Computed values

| Crystal | Space group | Case | Theory | Remark | Result |
|---|---|---|---|---|---|
| AlB$_2$As$_2$Sb | #156 | - | HSE | - | C$_{44}$ 63.87 GPa; Poisson's ratio (Hill) 0.201; longitudinal wave velocity of the polycrystalline aggregate 6.365 km s⁻¹; speed of sound (shear waves, polycrystal) 3.894 km s⁻¹; Debye temperature from elastic constants 487.3 K |
| La$_2$Cu$_2$Ga | #71 | - | r2SCAN+SOC | doubtful: it includes the strain energy of another functional's geometry | E$_f$ -0.35 eV/atom |
| Pt$_2$Ag$_3$ | #10 | neutral interstitial C atom, Ag-rich limit, 40-atom supercell | GGA-PBEsol | - | ΔE$_f$ 1.40 eV |
| GdLa2O3 | - | (10-10) film, about 9 Å thick (on the ordered crystal's own axes) | HSEsol | doubtful: this k-mesh is coarse for a metal | work function 2.98 eV |